Computed values

Compound, Symmetry, Case, Theory, Result
MgCdBeSnS₄, "I-4, #82", -, PBEsol, hole mass (harmonic mean over directions) 0.441 m_e
ordered Sc₂Cd₀.₅Zn₀.₅Cu, "R-3m, #166", (0001)-plane biaxial strain: +0.75%, HSE06, calculated band gap 0.00 eV
hydrogen bromide phase III, -, -, HSE06@PBE, calculated smallest direct gap 5.873 eV
CuBiS, "P1, #1", -, r2SCAN+D3(BJ)-ATM, density of states within about 0.2 eV of the Fermi level 0.109 states/eV per atom
Al₂NP, "R3m, #160", -, r2SCAN+D3(BJ), energy of formation -0.84 eV per atom
Mg₂OsGa₃, "R-3m, #166", -, HSE06, calculated band gap 0.00 eV
Al2O, I41/amd, on the lattice of Sc2O, OFR2, density of states within about 0.2 eV of the Fermi level 0.303 states/eV per atom
PbZn₄S₅, "I4/mmm, #139", -, N12, calculated band gap 0.00 eV